Computed values

With r2SCAN ΔSCF on HSE06 geometries, we obtain for an added Al atom (bonded to 5 O at 1.77 to 2.02 Å; 1.5 Å into the orthorhombic Hf0.5Zr0.5O2 from the interface) at an O vacancy with 2 Al in place of Hf and Zr beside it (charge +2; 1.2 Å into the orthorhombic Hf0.5Zr0.5O2 from the interface) in a stack of orthorhombic Hf0.5Zr0.5O2(100) on amorphous SiO2 (remark: atoms' shifts narrowly missed their lab check; one small model of the interface; the alloy is an ordered stand-in) a core-level Al 2p binding energy (from the valence band maximum of orthorhombic Hf0.5Zr0.5O2, calibrated to one measured line) of 72.99 eV.
Calculations on an Al atom (bonded to 5 O at 1.75 to 1.99 Å; bonded to the added O; 3.8 Å into the amorphous Al2O3 from the electrode's outer plane) at interstitial O (2.0 Å into the amorphous Al2O3 from the electrode's outer plane) in a stack of amorphous Al2O3 sandwiched between TaN(001) electrodes with 4.8 additional O atoms/nm² with PBEsol ΔSCF on r2SCAN geometries (remark: atoms' shifts narrowly missed their lab check; one small model of the interface; the stack has a lower, rebuilt form; includes a wider rearrangement of the stack; atoms move off their sites; the oxide's binding energies are probably too high) yield a core-level Al 2p binding energy (from the Fermi level, calibrated to one measured line) of 74.67 eV.
Calculations on an added Al atom (bonded to 1 O at 1.83 Å and 4 N at 2.06 to 2.17 Å; in the electrode's outer plane) at Al on Ti's site (in the electrode's outer plane) in a stack of m-HfO2(010) with TiN(001) top and bottom electrodes and 7.5 additional O atoms per nm² with PBEsol ΔSCF on r2SCAN geometries (remark: atoms' shifts narrowly missed their lab check; one small model of the interface; the oxide's binding energies are probably too high) yield a core-level Al 2p binding energy (from the Fermi level, calibrated to one measured line) of 74.45 eV.